DFT results

crystal	case	functional	remark	rhodium 3d5/2 electron binding energy below the Fermi level after calibration against a single experimental peak [eV]	Rh 3d5/2 BE shift from the substrate signal [eV]
bare Rh(111) surface	surface Rh atom (bonded to 9 Rh, and to C and Al of the adsorbate; 0.2 Å above the adsorbate-free surface's top heavy atom; one of 2 alike) beside intact adsorbed AlHMe2, coverage 1.01 per nm²	PBEsol ΔSCF on r2SCAN+rVV10 geometries	its lab check passed, but had no case like this; at best metastable, as a reacted form is lower	307.13	-0.09